When an N dangling bond (backed by two Si) near the interface of SiO2 on Si3N4 (3.7 Å into the amorphous Si3N4 from interface 2) is calculated with HSE06 hybrid DFT (remark: one site in one model; this method missed its lab check), the trap energy ET − EV for the 0/-1 transition, with respect to the a-Si3N4 valence band is 1.11 eV.